{"formula": "Y2CoNiC", "sg": "P4/mmm, #123", "xc": "DFT (r2SCAN)", "log moment slope with log volume": 2.61, "hydrostatic bulk modulus [GPa]": 112}